Simulation summary

## YScIn2N4 (P21/m), (010) surface, 6.6 Å film
DFT-r2SCAN results
conduction band minimum below the vacuum level: 3.69 eV

## thortveitite-type In2Ge2O7 (C2/m), Co-for-In substitution, 1 of 6 replaced
DFT-HSE06 results
remark: doubtful: the run may have ended in a false, metastable or unconverged electronic or spin state
computed largest spacing between adjacent energy levels near the Fermi level: 3.232 eV
computed E_LUMO − E_HOMO: 3.232 eV
net magnetic moment of the simulation cell (spin only): 4 Bohr magnetons
largest local spin magnetic moment μ_spin: 3.219 Bohr magnetons
measured: undoped In2Ge2O7 (C2/m): band gap 4.43 eV